Simulation summary

AlKO12P4 (C2/m) by r²SCAN → minimum P–O interatomic distance 1.47 Å, minimum Al–O interatomic distance 1.86 Å, minimum K–O interatomic distance 2.76 Å
orthorhombic perovskite cadmium hafnate by r²SCAN → minimum Hf–O interatomic distance 2.08 Å, minimum Cd–O interatomic distance 2.27 Å
BaPbS4Si (P21/m) by r²SCAN+rVV10 → minimum Si–S interatomic distance 2.11 Å, minimum Pb–S interatomic distance 2.88 Å, minimum Ba–S interatomic distance 3.18 Å
AlCs6K3Sb4 (P63/mmc) by r²SCAN+rVV10 → minimum Al–Sb interatomic distance 2.65 Å, minimum K–Sb interatomic distance 3.57 Å, minimum Cs–K interatomic distance 3.76 Å
HfVZn4 (F-43m) by r²SCAN → first-neighbor distance r(Zn–Zn) 2.52 Å, minimum Hf–Zn interatomic distance 2.95 Å, minimum V–Zn interatomic distance 2.95 Å
Ba2CeThS6 (P21/c) by r²SCAN+rVV10 → minimum Ce–S interatomic distance 2.70 Å, minimum Th–S interatomic distance 2.75 Å, minimum Ba–S interatomic distance 3.14 Å
KLi3GeO4 (P-1) by r²SCAN → minimum Ge–O interatomic distance 1.76 Å, minimum Li–O interatomic distance 1.90 Å, minimum K–O interatomic distance 2.69 Å
BCFe2Y (Cmcm) by r²SCAN → minimum Fe–C interatomic distance 1.84 Å, minimum Fe–B interatomic distance 2.22 Å, minimum Y–C interatomic distance 2.46 Å
FeMn (P4/mmm) by r²SCAN → first-neighbor distance r(Fe–Fe) 2.50 Å, first-neighbor distance r(Mn–Mn) 2.50 Å
La6Ru2Zn (C2/m) by r²SCAN → minimum La–Ru interatomic distance 2.42 Å, minimum La–Zn interatomic distance 3.12 Å
Ca5Pd2Pt (I4/mcm) by r²SCAN → first-neighbor distance r(Pd–Pd) 2.68 Å, minimum Ca–Pd interatomic distance 2.98 Å, minimum Ca–Pt interatomic distance 3.17 Å
AuS4Ta2 (Imm2) by r²SCAN → minimum Au–S interatomic distance 2.29 Å, minimum Ta–S interatomic distance 2.46 Å